Computed values

Calculations on ZrAl4C4 (P-3m1) (start: PBEsol) with G₀W₀@PBEsol yield a PBEsol+G0W0 quasiparticle lifetime of electrons 2 eV above the Fermi level of 6.9 fs, a hot-electron inelastic scattering length at 2 eV by G0W0 starting from PBEsol of 4.4 nm, an inelastic lifetime τ of 2 eV holes from PBEsol-based G0W0 of 4.3 fs, a hole IMFP at 2 eV from PBEsol-based G0W0 of 1.9 nm and a hot-electron inelastic scattering length at 5 eV by G0W0 starting from PBEsol of 1.8 nm.
Calculations on SrPdAu4 (P-6m2) (start: PBEsol) with G₀W₀@PBEsol yield a PBEsol+G0W0 quasiparticle lifetime of electrons 2 eV above the Fermi level of 7.91 fs, a hot-electron inelastic scattering length at 2 eV by G0W0 starting from PBEsol of 5.9 nm, an inelastic lifetime τ of 2 eV holes from PBEsol-based G0W0 of 14.5 fs, a hole IMFP at 2 eV from PBEsol-based G0W0 of 2.1 nm and a hot-electron inelastic scattering length at 5 eV by G0W0 starting from PBEsol of 1.1 nm.
With G₀W₀@PBEsol, we obtain for D0a MoNi3 (start: PBEsol) a PBEsol+G0W0 quasiparticle lifetime of electrons 2 eV above the Fermi level of 4.2 fs, a hot-electron inelastic scattering length at 2 eV by G0W0 starting from PBEsol of 1.9 nm, an inelastic lifetime τ of 2 eV holes from PBEsol-based G0W0 of 3.6 fs, a hole IMFP at 2 eV from PBEsol-based G0W0 of 0.6 nm and a hot-electron inelastic scattering length at 5 eV by G0W0 starting from PBEsol of 1.3 nm.
With G₀W₀@PBEsol, we obtain for Fe2Ir (I4/mmm) a PBEsol+G0W0 quasiparticle lifetime of electrons 2 eV above the Fermi level of 2.6 fs, a hot-electron inelastic scattering length at 2 eV by G0W0 starting from PBEsol of 1.3 nm, a hot-electron inelastic scattering length at 5 eV by G0W0 starting from PBEsol of 1.3 nm, an inelastic lifetime τ of 2 eV holes from PBEsol-based G0W0 of 3.8 fs, a hole IMFP at 2 eV from PBEsol-based G0W0 of 0.8 nm and a ratio of majority-spin to minority-spin electron inelastic mean free paths at 2 eV (G0W0 on PBEsol) of 13.2.
With G₀W₀@PBEsol, we obtain for L12 Ni3In a PBEsol+G0W0 quasiparticle lifetime of electrons 2 eV above the Fermi level of 5.5 fs, a hot-electron inelastic scattering length at 2 eV by G0W0 starting from PBEsol of 6.1 nm, a hot-electron inelastic scattering length at 5 eV by G0W0 starting from PBEsol of 2.0 nm, an inelastic lifetime τ of 2 eV holes from PBEsol-based G0W0 of 1.3 fs, a hole IMFP at 2 eV from PBEsol-based G0W0 of 0.2 nm and a ratio of majority-spin to minority-spin electron inelastic mean free paths at 2 eV (G0W0 on PBEsol) of 1.7.
With G₀W₀@PBEsol, we obtain for Pt2Si (I4/mmm) (start: PBEsol) a PBEsol+G0W0 quasiparticle lifetime of electrons 2 eV above the Fermi level of 9.3 fs, a hot-electron inelastic scattering length at 2 eV by G0W0 starting from PBEsol of 10.3 nm, an inelastic lifetime τ of 2 eV holes from PBEsol-based G0W0 of 13.7 fs, a hole IMFP at 2 eV from PBEsol-based G0W0 of 8.0 nm and a hot-electron inelastic scattering length at 5 eV by G0W0 starting from PBEsol of 2.2 nm.
Calculations on o-Fe3B with G₀W₀@PBEsol yield a PBEsol+G0W0 quasiparticle lifetime of electrons 2 eV above the Fermi level of 3.0 fs, a hot-electron inelastic scattering length at 2 eV by G0W0 starting from PBEsol of 0.6 nm, a hot-electron inelastic scattering length at 5 eV by G0W0 starting from PBEsol of 0.4 nm, an inelastic lifetime τ of 2 eV holes from PBEsol-based G0W0 of 3.1 fs, a hole IMFP at 2 eV from PBEsol-based G0W0 of 0.3 nm and a ratio of majority-spin to minority-spin electron inelastic mean free paths at 2 eV (G0W0 on PBEsol) of 11.42.
With G₀W₀@PBEsol, we obtain for Ga2CrTe4 (P-3m1) a PBEsol+G0W0 quasiparticle lifetime of electrons 2 eV above the Fermi level of 2.1 fs, a hot-electron inelastic scattering length at 2 eV by G0W0 starting from PBEsol of 0.6 nm, a hot-electron inelastic scattering length at 5 eV by G0W0 starting from PBEsol of 0.8 nm, an inelastic lifetime τ of 2 eV holes from PBEsol-based G0W0 of 3.5 fs, a hole IMFP at 2 eV from PBEsol-based G0W0 of 0.9 nm and a ratio of majority-spin to minority-spin electron inelastic mean free paths at 2 eV (G0W0 on PBEsol) of 5.41.
Calculations on MgNiGa4 (Cmcm) (start: PBEsol) with G₀W₀@PBEsol yield a PBEsol+G0W0 quasiparticle lifetime of electrons 2 eV above the Fermi level of 13.4 fs, a hot-electron inelastic scattering length at 2 eV by G0W0 starting from PBEsol of 11.5 nm, an inelastic lifetime τ of 2 eV holes from PBEsol-based G0W0 of 8.5 fs, a hole IMFP at 2 eV from PBEsol-based G0W0 of 1.6 nm and a hot-electron inelastic scattering length at 5 eV by G0W0 starting from PBEsol of 2.53 nm.
Calculations on Ti5Sn3 (P6_3/mcm) (start: PBEsol) with G₀W₀@PBEsol yield a PBEsol+G0W0 quasiparticle lifetime of electrons 2 eV above the Fermi level of 2.59 fs, a hot-electron inelastic scattering length at 2 eV by G0W0 starting from PBEsol of 0.3 nm, an inelastic lifetime τ of 2 eV holes from PBEsol-based G0W0 of 4.2 fs, a hole IMFP at 2 eV from PBEsol-based G0W0 of 0.9 nm and a hot-electron inelastic scattering length at 5 eV by G0W0 starting from PBEsol of 0.4 nm.